| formula | case | method | remark | result |
|---|---|---|---|---|
| gaseous Sn(iPr)(NMe2)2 | name: bis(dimethylamido)(isopropyl)tin | G0W0@ωB97X-D3(BJ)//ωB97X-D3(BJ) | not checked against measurements | binding energy of occupied level 25, counted from the highest, with levels of like energy grouped 20.0 eV; binding energy of occupied level 26, counted from the highest, with levels of like energy grouped 22.3 eV; binding energy of occupied level 27, counted from the highest, with levels of like energy grouped 22.7 eV; binding energy of occupied level 28, counted from the highest, with levels of like energy grouped 24.5 eV; binding energy of occupied level 29, counted from the highest, with levels of like energy grouped 27.0 eV |
| gaseous V(iPr)Cl3 | name: trichloro(isopropyl)vanadium | G0W0@ωB97X-D3(BJ)//ωB97X-D3(BJ) | not checked against measurements | binding energy of occupied level 25, counted from the highest, with levels of like energy grouped 25.3 eV |
| gaseous CrCp(CO)(NO) | name: carbonyl(cyclopentadienyl)(nitrosyl)chromium | G0W0@ωB97X-D3(BJ)//ωB97X-D3(BJ) | not checked against measurements; spin-contaminated | binding energy of occupied level 25, counted from the highest, with levels of like energy grouped 33.7 eV; binding energy of occupied level 26, counted from the highest, with levels of like energy grouped 34.6 eV; binding energy of occupied level 27, counted from the highest, with levels of like energy grouped 35.4 eV |
| gaseous Cu(acac)(NCMe) | name: (acetonitrile)(acetylacetonato)copper | G0W0@ωB97X-D3(BJ)//ωB97X-D3(BJ) | not checked against measurements | binding energy of occupied level 25, counted from the highest, with levels of like energy grouped 29.8 eV; binding energy of occupied level 26, counted from the highest, with levels of like energy grouped 30.3 eV |
| gaseous Ni(Me-amd)2 | name: bis(N,N'-dimethylacetamidinato)nickel | G0W0@ωB97X-D3(BJ)//ωB97X-D3(BJ) | not checked against measurements | binding energy of occupied level 25, counted from the highest, with levels of like energy grouped 23.6 eV; binding energy of occupied level 26, counted from the highest, with levels of like energy grouped 26.1 eV; binding energy of occupied level 27, counted from the highest, with levels of like energy grouped 28.8 eV |